DFT results

r²SCAN+rVV10 gives P63/mmc TlInS2(0001) on Fd-3m Si(110), fit 4 a work per unit area to separate the interface into two free surfaces of 0.825 J/m2, a shortest distance across the interface of 2.73 angstrom and a dipole-induced potential shift at the interface of -0.966 eV.

r²SCAN+rVV10 with HSE06 band edges gives the Bi2Ti4O11 (100) [C2/c]/CaHBr (001) [P4/nmm] interface a hole barrier from Bi2Ti4O11 into CaHBr of 0.660 eV and an electron barrier from CaHBr into Bi2Ti4O11 of -0.937 eV.

r²SCAN+rVV10 gives ThP (100) [Fm-3m] deposited on YCu5 (0001) [P6/mmm] a work per unit area to separate the interface into two free surfaces of 2.25 J/m2, a shortest distance across the interface of 2.25 angstrom and a ΔΦ (ThP relative to YCu5) of -1.75 eV.

r²SCAN+rVV10 gives the 2D heterostructure Mo0.75W0.25Se2/BiClTe an interlayer binding energy of 13.8 meV/Å², an interlayer spacing of 3.67 angstrom and an interface dipole (ID) of 0.00620 eV.

r²SCAN+rVV10 gives HfS2 (0001) [P-3m1] deposited on WSe2 (0001) [P6_3/mmc] a work per unit area to separate the interface into two free surfaces of 0.271 J/m2, a shortest distance across the interface of 3.53 angstrom and a dipole-induced potential shift at the interface of 0.0642 eV.

r²SCAN gives YAl2Si2(10-11) (space group P-3m1) a surface energy σ of 0.86 J/m2.

r²SCAN+rVV10 with HSE06 band edges predicts that the CaI2 (0001) [P-3m1]/GaAs (111)A [F-43m] interface, coincidence cell 3 has a hole barrier from CaI2 into GaAs of -2.54 eV and an electron barrier from GaAs into CaI2 of 0.433 eV.

r²SCAN+rVV10 with HSE06 band edges predicts that the LaTaO4 (001) [P2_1/c]/YScO3 (001) [Pnma] interface, coincidence cell 4 has a hole barrier from LaTaO4 into YScO3 of -0.306 eV and an electron barrier from YScO3 into LaTaO4 of -1.61 eV.

r²SCAN+rVV10 gives WN (10-10) [P-6m2] deposited on AgIn5Se8 (001) [P-42m] (remark: this method failed a lab check: work of separation) a work per unit area to separate the interface into two free surfaces of 0.465 J/m2.

r²SCAN+rVV10 gives ScNi2 (111) [Fd-3m] deposited on Pr (0001) [P6_3/mmc] a work per unit area to separate the interface into two free surfaces of 3.28 J/m2, a shortest distance across the interface of 2.57 angstrom and a ΔΦ (ScNi2 relative to Pr) of 1.36 eV.

HSE06 with spin-orbit coupling where it matters, over all directions gives ZnIn2GeN4 (space group I-42m) an effective mass of electrons of 0.14 m_0.

r²SCAN predicts that a (102)-oriented surface of NaBiF4 (sodium bismuth tetrafluoride) (space group P4/mmm) has a surface energy σ of 0.40 J/m2.

r²SCAN+rVV10 gives MoSi2 (001) [I4/mmm] deposited on TaN (100) [Fm-3m] a work per unit area to separate the interface into two free surfaces of 3.29 J/m2, a shortest distance across the interface of 1.80 angstrom and a ΔΦ (MoSi2 relative to TaN) of 1.50 eV.

r²SCAN+rVV10 gives NbIr (101) [P4/mmm] deposited on MgO (100) [Fm-3m] (remark: this method failed a lab check: work of separation) a work per unit area to separate the interface into two free surfaces of 1.65 J/m2.

r²SCAN+rVV10 gives MgAu (100) [Pm-3m] deposited on LaOS (111) [Cmce] (remark: this method failed a lab check: work of separation) a work per unit area to separate the interface into two free surfaces of 1.69 J/m2.

r²SCAN+rVV10 gives Ca2V2O7 (100) [P-1] deposited on BaS3 (001) [P-42_1m] a work per unit area to separate the interface into two free surfaces of 0.482 J/m2, a shortest distance across the interface of 2.76 angstrom and a dipole-induced potential shift at the interface of -2.01 eV.